First-principles data

rev-vdW-DF2 predicts that an adlayer of CoCp on Al/Co-terminated CoAl(110) (1.6 nm² cell) (remark: not checked against measurements; a forced packing, past saturation; the program warned about an electronic state) has an average formation energy per adsorbate at a coverage of 5.0 nm⁻², relative to bulk Co and gas-phase CH4 and H2 of 5.97 eV.
a collision-limit estimate on ωB97M(2)//PBE0-D3(BJ) gives the gas-phase reaction In(NMe2) → In + NMe2 (remark: not checked against measurements; spin-orbit coupling is treated only roughly) a maximum possible log10 k∞ at 200 °C, k∞ in s⁻¹ of -10.7, a maximum possible log10 k∞ at 300 °C, k∞ in s⁻¹ of -6.0 and a maximum possible log10 k∞ at 400 °C, k∞ in s⁻¹ of -2.7.
r²SCAN gives a free-standing 1.14 nm thick (110) film of Cu (Fm-3m) (9 atomic layers, 300 K, current along [1-10]) (remark: not checked against measurements) a ballistic Landauer conductance per unit width at μ − EF = -0.2 eV of 17.2 G₀/nm, a ballistic Landauer conductance per unit width at μ − EF = -0.1 eV of 17.5 G₀/nm, a ballistic Landauer conductance per unit width at μ − EF = +0.1 eV of 17.0 G₀/nm and a ballistic Landauer conductance per unit width at μ − EF = +0.2 eV of 17.1 G₀/nm.
RPBE on rescaled r²SCAN geometries gives O bound to the Al vacancy in Mo-Al compound Mo3Al (Pm-3n) (O at a site neighboring 4 Mo) (remark: not checked against measurements) a ZPE-uncorrected E_bind(O_i–vacancy) with attraction taken as positive of 1.65 eV and an O–vacancy binding energy (relative to interstitial O, positive for attraction, with r2SCAN ZPE correction) of 1.68 eV.